{"formula": "gas-phase dissociation SiCpH3⁺ → SiCpH2 + H⁺", "xc": "ωB97M-V//ωB97X-D3(BJ)", "remark": "not checked against measurements", "E_diss at 0 K [eV]": 9.23}
{"formula": "(243)-oriented cubic Ir surface", "sg": "Fm-3m, no. 225", "case": "unreconstructed (111) vicinal", "xc": "LDA on rescaled PBEsol geometries", "remark": "not checked against measurements", "γ_surf [J/m2]": 3.30}
{"formula": "the gas-phase dissociative ionization e⁻ + InFBr → InBr⁺ + F + 2 e⁻", "xc": "CCSD(T)//ωB97X-D3(BJ)", "remark": "not checked against measurements", "E_th (thermochemical, 0 K) [eV]": 11.98}
{"formula": "Ni segregant at the Σ3 (112)[1-10] STGB in bcc Mo", "case": "replacing Mo at the most open boundary site, coverage of one solute atom per 0.73 nm²", "xc": "DFT (r2SCAN)", "remark": "this method missed its lab check", "solute segregation energy, referenced to a substitutional site in bulk Mo (negative values favour segregation) [eV]": -0.17}
{"formula": "amorphous In-Ga-Zn oxide (In:Ga:Zn = 4:1:1)", "case": "In atom (bonded to 6 O at 2.08 to 2.41 Å), defect-free, quenched sample 3", "xc": "LAK on r2SCAN geometries", "remark": "such values missed their lab check, which had only other elements; a learned potential made the glass", "C_Q (e²qQ/h) of ¹¹⁵In [MHz]": -127}
{"formula": "interstitial Mg in a-SiN:H with 20 at.% H", "case": "Fermi level at the middle of the band gap", "xc": "DD-PBE0 on r2SCAN geometries", "remark": "not checked against measurements; the glass is a bond-switching model; no lower charge was tried; the guest binds to a flaw of the glass in some cells", "energetically favoured charge state [e]": 0.00}
{"formula": "amorphous In-Ga oxide (In:Ga = 1:1)", "case": "O atom (bonded to 2 In and 2 Ga; to 1 In and 2 Ga without the defect; 3.56 Å from the defect) at an O vacancy (charge +2; the missing O was bonded to 3 In and 1 Ga; nearest metals In at 2.2 Å, Ga at 2.3 Å, In at 2.5 Å, In at 2.6 Å and Ga at 3.8 Å)", "xc": "DFT (r2SCAN)", "remark": "such values missed their lab check; a learned potential made the glass", "NQCC C_Q for ¹⁷O [MHz]": 2.40, "asymmetry η_Q of the quadrupole coupling tensor": 0.79}
{"formula": "wurtzite AlN", "case": "diffusion of the Fe(Al)-V(Al) complex, path: the lowest for long-range travel within one plane, charge -3", "xc": "hybrid DFT (HSE06)", "remark": "a rival form or path lies close; the supercell may bias an open shell's anisotropy; not checked against measurements", "strain derivative of the migration barrier for biaxial strain in the (001) plane (tensile positive) [meV/%]": 165, "minimum strain derivative of the migration barrier over orientations, uniaxial stress along [100] (tensile strain positive) [meV/%]": 7, "max. dE_m/dε over orientations (uniaxial stress ∥ [100], tensile ε > 0) [meV/%]": 161}
{"formula": "the reaction Al(C2H5)Br2* → Al(C2H5)Br* + Br* on Al/Sc-terminated Al3Sc(111)", "xc": "optB88-vdW//rev-vdW-DF2", "remark": "the same calculation in rev-vdW-DF2 missed its lab check", "forward barrier E_a,fwd, referenced to the adsorbed reactant [eV]": 0.11, "transition-state level on the energy profile, with the gas-phase reactant as zero [eV]": -1.98}
{"formula": "cubic Co", "sg": "Fm-3m, no. 225", "case": "freestanding nanowire (growth direction [110], diameter 0.46 nm), 4 atoms per unit cell", "xc": "r2SCAN on rescaled PBEsol geometries", "DOS at E_F [states/(eV atom)]": 0.974}
{"formula": "CNH2(ads) → CNH(ads) + H(ads) on NiSi(111) with mixed Ni/Si termination", "xc": "optB88-vdW//rev-vdW-DF2", "remark": "not checked against measurements", "reaction energy at infinite separation of the adsorbed species [eV]": -0.30}
{"formula": "FeSi-type RuSi", "sg": "P213, no. 198", "case": "Cr(i)", "xc": "hybrid DFT (HSE06)", "remark": "an unsure finite-size correction; a lower state may be missing; a charge may not be stable; this method missed its lab check on levels", "emission FWHM at 300 K for electron capture in charge state +3 [eV]": 0.16}
{"formula": "gaseous FeCp(NH2)", "case": "name: amido(cyclopentadienyl)iron", "xc": "ωB97M-V//ωB97X-D3(BJ)", "remark": "not checked against measurements", "vertical electron affinity (VEA) [eV]": 0.43, "EA (adiabatic) [eV]": 0.57, "anion vertical detachment energy [eV]": 0.71}
{"formula": "gas-phase electron-impact dissociative ionization e + GaH(NH3) → Ga(NH3)⁺ + H + 2e", "xc": "ωB97M-V//ωB97X-D3(BJ)", "remark": "not checked against measurements", "E_th (thermochemical, 0 K) [eV]": 7.77}
{"formula": "gaseous RuO2H", "case": "name: hydridodioxoruthenium", "xc": "binary-encounter-Bethe (BEB) theory on Hartree-Fock orbitals with an ωB97M-V threshold", "remark": "not checked against measurements; Hartree-Fock's electronic state may differ from DFT's", "k_ion (Maxwellian electrons, k_BT = 2 eV) [m³/s]": 7.5e-17, "k_ion (Maxwellian electrons, k_BT = 3 eV) [m³/s]": 7.9e-16, "k_ion (Maxwellian electrons, k_BT = 5 eV) [m³/s]": 6.4e-15, "k_ion (Maxwellian electrons, k_BT = 10 eV) [m³/s]": 3.9e-14}
{"formula": "tetragonal (P42/nmc) phase of HfO2 doped with Y on 6.25% of cation sites, with 1.56% of the O sites vacant for charge compensation", "case": "lattice-matched to the polar phase's (001) plane under +3% biaxial strain, own minimum-energy orientation, cation disorder from a single Hf30Y2O63 SQS", "xc": "r2SCAN+rVV10", "remark": "the tetragonal cell is distorted, and is tetragonal only on average", "average Bader charge of Y [e]": 2.27, "average Bader charge of Hf [e]": 2.72, "average Bader charge of O [e]": -1.37}